DFT results

When Pd2HgZn (space group P4/mmm) is calculated with phonons alone in PBEsol, at 300 K, the mean free path of electrons at 300 K is 30.1 nm.

When Nb2GaSb3 (space group P-4m2) is calculated with phonons alone in PBEsol, at 300 K, the mean free path of electrons at 300 K is 11.4 nm.